Calculated properties

Task: estimate the DFT (r2SCAN) result for an O atom (bonded to 2 Ga and 1 Zn; 3.11 Å from the defect) at an O vacancy holding one H (charge -1; as H on metal; the missing O was bonded to 1 Ga and 2 Zn; nearest metals Zn at 1.3 Å, Zn at 1.6 Å, Ga at 1.7 Å, In at 3.1 Å and Zn at 3.5 Å) in low-density a-InGaZnO₄ model with ρ = 5.24 g·cm⁻³ (remark: such values missed their lab check; a learned potential made the glass; metals trap two of the electrons, and in HSE06 such forms are almost never as stable as charge +1).
Answer: ¹⁷O C_Q 3.67 MHz and quadrupolar asymmetry parameter η_Q 0.43